Calculations on a (0001)-oriented slab of Rh (about 11 Å thick, with Pd for the outermost Rh) with DFT (LDA) yield a D(E) averaged from about 0.2 eV below to about 0.2 eV above EF of 1.933 states/eV per atom.

With r²SCAN+rVV10, we obtain for a sheet of MoReS4 (space group C2/m) (2 layers) a D(E) averaged from about 0.2 eV below to about 0.2 eV above EF of 0.436 states/eV per atom.

Calculations on Fe₂Ni₃Al₅(010) surface (space group C2/m) (7.9 Å film) with DFT-PBEsol (remark: doubtful) yield a D(E) averaged from about 0.2 eV below to about 0.2 eV above EF of 0.803 states/eV per atom.

With DFT-PBE, we obtain for the (110) surface of W (space group Im-3m) (9.0 Å film) a D(E) averaged from about 0.2 eV below to about 0.2 eV above EF of 0.702 states/eV per atom.

Calculations on a (110) film of TiTaSi4 (about 8 Å thick (on the ordered crystal's own axes), with Ge for the outermost Si) with DFT-r2SCAN yield a D(E) averaged from about 0.2 eV below to about 0.2 eV above EF of 0.466 states/eV per atom.

With DFT-PBE, we obtain for a (110)-oriented slab of ScRu (about 9 Å thick) a D(E) averaged from about 0.2 eV below to about 0.2 eV above EF of 0.932 states/eV per atom.

With DFT-r2SCAN, we obtain for the (11-20) surface of ZrVWC2 (space group R3m) (7.7 Å film) a D(E) averaged from about 0.2 eV below to about 0.2 eV above EF of 0.568 states/eV per atom.

With DFT-PBEsol, we obtain for the (010) surface of Y2Re2AlSb (space group Amm2) (4.2 Å film) a D(E) averaged from about 0.2 eV below to about 0.2 eV above EF of 0.831 states/eV per atom.

Calculations on GaAl₅ (space group C2/m) with DFT-PBEsol yield a D(E) averaged from about 0.2 eV below to about 0.2 eV above EF of 0.404 states/eV per atom.

With PBE+D3(BJ), we obtain for a sheet of ZnGe2SiTe2 (space group R3m) (2 layers) a D(E) averaged from about 0.2 eV below to about 0.2 eV above EF of 0.278 states/eV per atom.

With DFT (LDA), we obtain for the (0001) surface of hcp Fe (space group P63/mmc) (7.7 Å film) (remark: doubtful) a D(E) averaged from about 0.2 eV below to about 0.2 eV above EF of 1.633 states/eV per atom.

With DFT-PBEsol, we obtain for WP(112̄0) surface (space group P6̄m2) (9.6 Å film) a D(E) averaged from about 0.2 eV below to about 0.2 eV above EF of 0.721 states/eV per atom.